{"formula": "Si2CGe", "sg": "P3m1, #156", "xc": "PBEsol", "DOS within ~0.4 eV of EF [states/eV per atom]": 0.213}
{"formula": "MgLa2Ni2", "sg": "P4/mbm, #127", "xc": "r2SCAN+rVV10", "DOS within ~0.4 eV of EF [states/eV per atom]": 0.691}
{"formula": "beta-Sn", "sg": "I41/amd", "xc": "PBE", "DOS within ~0.4 eV of EF [states/eV per atom]": 0.515}
{"formula": "HfNbS4", "sg": "P-3m1, #164", "case": "Hf_Nb^{0}, 24-atom supercell", "xc": "LDA", "DOS within ~0.4 eV of EF [states/eV per atom]": 0.304}
{"formula": "Nb6InSn", "sg": "Pm-3, #200", "xc": "PBE", "remark": "doubtful: the average over energy may be far from the value at the Fermi level itself, and can even change the other way", "DOS within ~0.4 eV of EF [states/eV per atom]": 1.224}
{"formula": "PdAu", "sg": "R-3m, #166", "case": "biaxially strained by +0.8% in the (0001) plane ({111} in cubic notation)", "xc": "PBEsol", "DOS within ~0.4 eV of EF [states/eV per atom]": 0.666}
{"formula": "Zr10Al3Sb3", "sg": "P-62m, #189", "case": "Zn_Al, substitution level 1/6", "xc": "vdW-DF", "DOS within ~0.4 eV of EF [states/eV per atom]": 0.688}
{"formula": "AgNiIn4", "sg": "I422, #97", "xc": "LDA", "DOS within ~0.4 eV of EF [states/eV per atom]": 0.448}
{"formula": "CaNiGeH", "sg": "P4/nmm, #129", "xc": "PBEsol", "DOS within ~0.4 eV of EF [states/eV per atom]": 0.372}
{"formula": "Ti5C2N3", "sg": "R-3m", "case": "neutral Ti vacancy (site 2 of 3), 40-atom cell", "xc": "PBEsol", "DOS within ~0.4 eV of EF [states/eV per atom]": 0.267}
{"formula": "TiTaSi4", "sg": "C2, #5", "case": "Al_Si (site 4 of 4), substitution level 1/20", "xc": "PBEsol", "DOS within ~0.4 eV of EF [states/eV per atom]": 0.380}
{"formula": "PtAu", "sg": "R-3m, #166", "case": "Au_i^{0}, 32-atom supercell", "xc": "PBEsol", "remark": "doubtful", "DOS within ~0.4 eV of EF [states/eV per atom]": 0.661}
{"formula": "Ti4Mo4C5", "sg": "Cm, #8", "case": "Mg_Ti (site 2 of 3), substitution level 1/8", "xc": "PBE", "DOS within ~0.4 eV of EF [states/eV per atom]": 0.535}
{"formula": "TiMoS2Se2", "sg": "P3m1, #156", "case": "Vac_Se^{0} (next to 3 Mo), 24-atom supercell", "xc": "rev-vdW-DF2", "DOS within ~0.4 eV of EF [states/eV per atom]": 0.441}
{"formula": "TiGeSi", "sg": "C2/c", "case": "neutral Ge-on-Ti antisite, 36-atom cell", "xc": "LDA", "DOS within ~0.4 eV of EF [states/eV per atom]": 0.424}
{"formula": "Sn2Si2CGe3", "sg": "Pmm2", "case": "Ga substituting for Sn (next to 2 C), 12.5% Ga", "xc": "PBEsol", "remark": "doubtful: the cell isn't fully relaxed", "DOS within ~0.4 eV of EF [states/eV per atom]": 0.179}